Computed values

Q: What does r2SCAN+SOC give for Al4Ta2Zr in I4/mmm (remark: doubtful: the average over energy may be far from the value at the Fermi level itself, and can even change the other way)?
A: The density of electronic states g(E) within roughly 0.2 eV on either side of the Fermi level is 0.269 states/eV per atom.

Task: estimate the r2SCAN+D3(BJ) result for Li5H4F in R-3m.
Answer: mean atomic volume 7.7 Å³ per atom

Task: estimate the HSE06 result for MgHfBi in P4/nmm.
Answer: lowest zone-centre optic mode frequency (negative when imaginary) 68.32 1/cm

Task: estimate the BEEF-vdW result for rock-salt NbC in Fm-3m (remark: without LO-TO splitting).
Answer: highest phonon wavenumber at q = 0 (without LO–TO splitting) 512 1/cm
Measurements on NbC (Fm-3m) find a zone-centre TO phonon of 567 cm⁻¹ (zone-centre optical mode, TO and LO not distinguished).

Q: What does PBEsol give for AuCuLu10 in I4/mmm?
A: The elastic constant C33 is 76.86 GPa, the elastic constant C44 is 38.02 GPa, the Poisson's ratio νH in the Hill approximation is 0.260, the longitudinal wave velocity of the polycrystalline aggregate is 2.884 km/s, the transverse sound velocity vt of the polycrystalline aggregate is 1.643 km/s and the elastic-constant Debye temperature TD is 185.9 K.

Q: What does TM give for Nb3SeTe8 in C2/m?
A: The density of electronic states g(E) within roughly 0.4 eV on either side of the Fermi level is 0.675 states/eV per atom.

Task: estimate the HSE06 result for RbKZn2As2 in P-3m1.
Answer: computed direct band gap 1.169 eV

Q: What does PBEsol give for defect chalcopyrite zinc gallium telluride?
A: The G_VRH is 21.56 GPa, the polycrystalline Young's modulus (Hill) is 53.60 GPa, the elastic constant C11 is 52.55 GPa, the elastic constant C12 is 23.98 GPa, the elastic constant C13 is 26.24 GPa and the elastic constant C33 is 55.09 GPa.